DFT results

| Formula | Space group | Method | Result |
|---|---|---|---|
| Pt5CdGe | P4/mmm | DFT (r2SCAN) | interband ε2 (0.5 eV) 54; interband ε2 (0.75 eV) 46; interband ε2 (1 eV) 32; interband ε2 (1.25 eV) 36; interband ε2 (1.5 eV) 27; interband ε2 (2 eV) 26 |
| ZrTiIr<sub>2</sub> | P4/mmm | DFT (r2SCAN) | permittivity at 633 nm (ε1) 13; permittivity at 633 nm (ε2) 29 |
| Na<sub>2</sub>(OH)Cl | P2<sub>1</sub>/m | DFT (r2SCAN) | electron mass (at 11° from the normal to the ab plane) 0.43 m_e; electron mass (at 11° from a) 0.46 m_e; electron mass (along b) 0.47 m_e |
| Zr<sub>2</sub>Fe<sub>5</sub>B<sub>4</sub> | Fmmm | DFT (r2SCAN) | log moment slope with log volume 1.97; hydrostatic bulk modulus 182 GPa |
| Cu<sub>3</sub>P | P-3m1 | DFT (r2SCAN) | field gradient Vzz (P) -0.83 ×10²¹ V/m²; field gradient's asymmetry (P) 0.00 |
| Mg<sub>4</sub>TaPd<sub>15</sub> | P4/mmm | DFT (r2SCAN) | volume 15.2 Å³/atom |
| Rh<sub>2</sub>CuInB | P4/mmm | DFT (r2SCAN) | shear modulus 69.1 GPa; Young's modulus 185 GPa; Poisson ratio 0.34; density 9.72 g/cm³; hydrostatic bulk modulus 188 GPa; universal anisotropy index 2.4 |
| Ti3GaN | Cmcm | DFT (r2SCAN) | volume 13.5 Å³/atom |